{"formula": "amorphous In-Ga-O with In:Ga = 1:2", "case": "O atom (bonded to 2 In and 1 Ga; 3.84 Å from the defect) at interstitial H (charge -1; as a hydroxyl; nearest metals Ga at 2.5 Å, In at 2.7 Å, Ga at 3.1 Å, In at 3.2 Å and Ga at 3.2 Å)", "xc": "LAK on r2SCAN geometries", "remark": "such values missed their lab check; a learned potential made the glass; the structure isn't a minimum in HSE06; metals trap two of the electrons, and in HSE06 such forms are almost never as stable as charge +1; includes a lasting rearrangement of the glass", "electric quadrupole coupling constant C_Q of the O-17 nucleus [MHz]": 5.21}